Computed values

According to HSE06 ΔSCF on r²SCAN+rVV10 geometries, an N atom (in C9H23HfN3; bonded to 2 C and Hf) of the adsorbed product of the step O-Hf(NEtMe)3* + O → O-Hf(NEtMe)2(NMeCHMe)* + OH (earlier: Hf(NEtMe)4 binds at O-H and loses NEtMe as HNEtMe) on hydroxylated m-HfO2(-111) with terminal and bridging OH coverages of 2.3 and 2.3 nm⁻² (adsorption density 0.76 nm⁻²) (remark: its lab check passed, but had no case like this; the product may have lower forms) has a N 1s core-level binding energy (CLBE, from the surface's pre-adsorption vacuum level, aligned to one measured peak) of 403.02 eV.

At the r²SCAN ΔSCF on r²SCAN+rVV10 geometries level, a surface N atom (bonded to 2 Si, and to 2 B of the adsorbate; 0.1 Å below the adsorbate-free surface's top heavy atom) beside reacted B2H6 (split into B2H5 (on N and Si) and H (on Si)) on β-Si3N4 (0001) surface without adsorbates (adsorption density 0.67 nm⁻²) (remark: its lab check passed, but had no case like this; the surface is metastable, as it has a lower form; other products may be lower) shows a N 1s core-level binding energy (CLBE, from the surface's pre-adsorption vacuum level, aligned to one measured peak) of 404.82 eV, a ΔBE(N 1s) vs. the substrate peak of 2.19 eV, a N 1s BE shift from the substrate line (initial-state part only) of 1.96 eV and a final-state contribution to the N 1s core-level shift relative to the substrate peak of 0.23 eV.